α-cristobalite SiO2(101) with 4.9 single silanols per nm², band of the Hf-Cl stretch of Cl bonded to Hf (the lower in wavenumber of 2 such; one mode per cell) at the reacting site after the step Ta-O-H* + HfCl4 → Ta-O-HfCl3* + HCl (earlier: TaCl5 binds at O-H and loses Cl as HCl, then H2O replaces the grafted group's Cl with OH, releasing HCl (four times)), 1.6 nm² cell by rev-vdW-DF2 (remark: the product may have lower forms) → average length of the stretching bonds 2.428 Å